Calculated properties

compound; symmetry; system; functional; index of refraction n at a wavelength of 589 nm accounting for electron-hole attraction
SnHfSi2O8; Cmmm; -; HSE06+BSE; 1.959
AlBN2; R3m; -; HSE06+BSE; 2.271
K2AlInO4; P2/m; -; G0W0+BSE; 1.846
Li2Ga2Se3Te; C2; ε_biax = +2% in the (010) plane; HSE06+BSE; 2.874